Simulation summary

We ran RPBE//rev-vdW-DF2 on N$_{2}$O(a) → N$_{2}$(a) + O(a) on Ir(111) precovered with 1.9 hexafluoroacetylacetonato ligands/nm² (1.61 nm² cell, hfac: hexafluoroacetylacetonate) (remark: the reactant is unbound in this method, so this means little; the top lies below the separated reactants or products) and found that its intrinsic activation energy of the surface step, from the adsorbed reactant is -0.31 eV.
We ran rev-vdW-DF2 on the reaction Ni(CH2CHCH2)(Cp)* → Ni(cyclo[CCHCHCHCH])(CH2CHCH2)* + H* on Ni/Si-terminated NiSi(111) precovered with 1.9 (Cp) per nm² (1.54 nm² cell) (remark: this method missed its lab check on clean surfaces' barriers) and found that its intrinsic activation energy of the surface step, from the adsorbed reactant is 1.30 eV and its apparent activation energy relative to the gas-phase reactant is -0.67 eV.
We ran RPBE//rev-vdW-DF2 on the reaction AlH(N(CH3)3)* → AlH* + N(CH3)3* on Al/Ru-terminated RuAl(110) and found that its intrinsic activation energy of the surface step, from the adsorbed reactant is 1.11 eV.
We ran RPBE//rev-vdW-DF2 on HCOOH* → COOH* + H* on EtCp-precovered Mo(110) (2.3 EtCp/nm²) (lateral cell area: 1.75 nm²) (remark: the barrier may be far too high, as the path may not begin at the reactant's lowest pose) and found that its intrinsic activation energy of the surface step, from the adsorbed reactant is 0.68 eV and its reverse reaction barrier with respect to separately adsorbed products is 0.62 eV.